| compound | symmetry | case | method | remark | result |
|---|---|---|---|---|---|
| gaseous LaCl3 | - | name: lanthanum trichloride | ωB97X-D3(BJ) | - | harmonic wavenumber (mode 1 of 6 in ascending order) 26 cm-1; harmonic wavenumber (mode 2 of 6 in ascending order) 73 cm-1; harmonic wavenumber (mode 3 of 6 in ascending order) 76 cm-1; harmonic wavenumber (mode 4 of 6 in ascending order) 323 cm-1; harmonic wavenumber (mode 5 of 6 in ascending order) 346 cm-1; harmonic wavenumber (mode 6 of 6 in ascending order) 346 cm-1 |
| diamond cubic Si | Fd-3m | N on Si's site next to interstitial N, charge 0, C2 symmetry, local vibrational mode: the 3rd highest of 4, shared by the defect's N and N | RPBE at r2SCAN's lattice | - | harmonic wavenumber (64-site cell, one k-point) 706 cm-1 |
| hydroxylated α-cristobalite SiO2(101) (single silanols, 4.9 OH/nm²) | - | band of the bend of OH bonded to Si (4 modes per cell) at the reacting site after the step O-H* + SiMe3Cl → O-SiMe2Cl* + CH4, 1.6 nm² supercell | PBEsol | such values missed their lab check in r2SCAN+rVV10; the product may have lower forms | harmonic wavenumber (intensity-weighted mean) 895 cm-1 |
| sapphire (aluminium oxide) | - | C–C defect pair (C_Al–C_Al), charge +2, Ci symmetry, local vibrational mode: the 4th highest of 6, shared by the defect's C and C | r²SCAN | its lab check passed, but had no case like this | harmonic wavenumber 1327 cm-1; harmonic wavenumber (¹³C in place of ¹²C at both of the defect's C) 1288 cm-1 |
| 4H-carborundum | - | B–H defect pair (B_Si–H_i), 4H polytype, charge 0, C3v symmetry, local vibrational mode: the 2nd highest of 3, in a phonon gap | r²SCAN | its lab check passed, but had no case like this | harmonic wavenumber 672 cm-1; harmonic wavenumber (96-site cell, one k-point) 676 cm-1; harmonic wavenumber (D in place of the defect's H) 660 cm-1; harmonic wavenumber (¹⁰B in place of ¹¹B at the defect's B) 676 cm-1; harmonic wavenumber (¹³C in place of ¹²C at a C 1.09 Å from the defect's H) 660 cm-1 |
| germanium (100)-(2×1) surface with one OH group and one hydrogen atom per dimer and the groups lined up on one side of the row | - | band of the bend of OH bonded to Ge (the lower in wavenumber of 2 such; one mode per cell) at the reacting site after the step O-H* + SiMe3(NMe2) → O-SiMe3* + HNMe2, 1.3 nm² supercell | r2SCAN+rVV10 | the product may have lower forms | harmonic wavenumber 916 cm-1; harmonic wavenumber with D in place of H 681 cm-1 |
| β-Si3N4(0001) with 6.0 NH2/nm² and 6.0 NH/nm² | - | band of the rock of CH3 bonded to N (mixed with the antisymmetric N-C stretch of CH3 bonded to N; the 2nd highest in wavenumber of 3 such; 10 modes per cell) at the reacting site after the step N-H* + Hf(NMe2)4 → N-Hf(NMe2)3* + HNMe2, 1.5 nm² supercell | PBEsol | such values missed their lab check in r2SCAN+rVV10; the product may have lower forms | harmonic wavenumber (intensity-weighted mean) 1088 cm-1 |
| wurtzite GaN | P63mc | Li on Ga's site next to Si on Ga's site, charge -1, Cs symmetry, local vibrational mode: the 2nd highest of 5 found about its light atoms, mainly a stretch of N-Si | PBEsol at r2SCAN's lattice | further local modes may be missing; may lie within the host's longitudinal optical band | harmonic wavenumber 742 cm-1 |
| bare (0001)-oriented Ru | - | loss peak (mostly the C-H stretch of CH2 bonded to C and three Ru; the lower in wavenumber of 2 such) in the infrared difference spectrum (after less before, reacting groups only, field normal to the surface, 20 cm-1 line width) of the step Et* + H* → C2H6 (earlier: C2H6 dissociates at a bond to H), 1.0 nm² supercell | r2SCAN+rVV10 | such values missed their lab check in r2SCAN+rVV10; the product may have lower forms | harmonic wavenumber 2307 cm-1 |
| amorphous Ta2O5 with 4.7 OH per nm² | - | band of the bend of OH bonded to Ta (the 2nd highest in wavenumber of 3 such; 2 modes per cell), 1.3 nm² cell | r2SCAN+rVV10 | such values missed their lab check in r2SCAN+rVV10; one small patch, and a learned potential made the glass | harmonic wavenumber (intensity-weighted mean) 610 cm-1; harmonic wavenumber with D in place of H 489 cm-1 |
| gaseous IrH2F⁺ | - | doublet, cation of: fluorodihydridoiridium | ωB97X-D3(BJ) | - | harmonic wavenumber (mode 1 of 6 in ascending order) 542 cm-1; harmonic wavenumber (mode 2 of 6 in ascending order) 644 cm-1; harmonic wavenumber (mode 3 of 6 in ascending order) 775 cm-1; harmonic wavenumber (mode 4 of 6 in ascending order) 808 cm-1; harmonic wavenumber (mode 5 of 6 in ascending order) 2442 cm-1; harmonic wavenumber (mode 6 of 6 in ascending order) 2482 cm-1 |
| gaseous OsS3⁺ | - | doublet, cation of: osmium trisulfide | ωB97X-D3(BJ) | - | harmonic wavenumber (mode 1 of 6 in ascending order) 145 cm-1; harmonic wavenumber (mode 2 of 6 in ascending order) 189 cm-1; harmonic wavenumber (mode 3 of 6 in ascending order) 190 cm-1; harmonic wavenumber (mode 4 of 6 in ascending order) 574 cm-1; harmonic wavenumber (mode 5 of 6 in ascending order) 574 cm-1; harmonic wavenumber (mode 6 of 6 in ascending order) 603 cm-1 |
| hydroxylated (-111) surface of monoclinic HfO2 with 2.3 terminal OH/nm² and 2.3 bridging OH/nm² | - | band of the symmetric C-H stretch of CH3 bonded to O (3 modes per cell) at the reacting site after the step O-H* + Hf(OMe)4 → O-Hf(OMe)3* + MeOH, 1.3 nm² supercell | r2SCAN+rVV10 | such values missed their lab check in r2SCAN+rVV10; the product may have lower forms | harmonic wavenumber (intensity-weighted mean) 2983 cm-1; anharmonic wavenumber (Morse estimate) 2850 cm-1; harmonic wavenumber with D in place of H 2135 cm-1 |
| InGaZnO4 (indium gallium zinc oxide) | P2/m | Si–vacancy defect pair (Si_Ga–V_In), Ga and Zn ordered in rows, charge -2, C1 symmetry, local vibrational mode: the 4th highest of 4, mainly a stretch of O-Si | r²SCAN | its lab check passed, but had no case like this | harmonic wavenumber 780 cm-1; harmonic wavenumber (³⁰Si in place of ²⁸Si at the defect's Si) 776 cm-1; harmonic wavenumber (¹⁸O in place of ¹⁶O at an O 1.68 Å from the defect's Si) 756 cm-1 |
| α-beryllia | - | H at an interstitial site, charge +1, C3v symmetry, local vibrational mode: the only one, mainly a stretch of O-H | PBEsol at r2SCAN's lattice | - | harmonic wavenumber 3682 cm-1 |
| bare (110)-oriented Mo | - | band of the antisymmetric N-H stretch of NH2 bonded to two Mo (one mode per cell) at the reacting site after the step NH3 → NH2* + H* (NH3 dissociates at a bond to H), 1.1 nm² supercell | rev-vdW-DF2 | such values missed their lab check in r2SCAN+rVV10; the product may have lower forms | harmonic wavenumber 3390 cm-1 |
| HfSiO4 (hafnium orthosilicate) | I41/amd | B substitutional on Si, charge -1, D2d symmetry, local vibrational mode: the 3rd highest of 3, mostly of atoms other than the defect's B, in a phonon gap | HSE06 at r2SCAN's lattice | its lab check passed, but had no case like this | harmonic wavenumber 752 cm-1 |
| bare (0001)-oriented Co | - | band of the twist of CH2 bonded to C and S (mixed with the rock of CH3 bonded to C; the higher in wavenumber of 2 such; one mode per cell) at the reacting site after the step EtSH → SEt* + H* (EtSH dissociates at a bond to H), 0.8 nm² supercell | rev-vdW-DF2 | such values missed their lab check in r2SCAN+rVV10; the product may have lower forms | harmonic wavenumber 1208 cm-1 |
| gaseous TaI2⁺ | - | triplet, cation of: tantalum diiodide | ωB97X-D3(BJ) | - | harmonic wavenumber (mode 1 of 3 in ascending order) 46 cm-1; harmonic wavenumber (mode 2 of 3 in ascending order) 242 cm-1; harmonic wavenumber (mode 3 of 3 in ascending order) 278 cm-1 |
| gaseous TiF2⁺ | - | doublet, cation of: titanium difluoride | ωB97X-D3(BJ) | - | harmonic wavenumber (mode 1 of 3 in ascending order) 162 cm-1; harmonic wavenumber (mode 2 of 3 in ascending order) 798 cm-1; harmonic wavenumber (mode 3 of 3 in ascending order) 862 cm-1 |
| beta-gallia | C2/m | Hf–H defect pair (Hf_Ga–H_i), charge 0, at a 6-fold site of Ga, Cs symmetry, local vibrational mode: the 2nd highest of 3 | PBEsol at r2SCAN's lattice | - | harmonic wavenumber (80-site cell, one k-point) 1234 cm-1 |
| gaseous ZrOI | - | name: iodooxozirconium | ωB97X-D3(BJ) | - | harmonic wavenumber (mode 1 of 3 in ascending order) 136 cm-1; harmonic wavenumber (mode 2 of 3 in ascending order) 251 cm-1; harmonic wavenumber (mode 3 of 3 in ascending order) 998 cm-1 |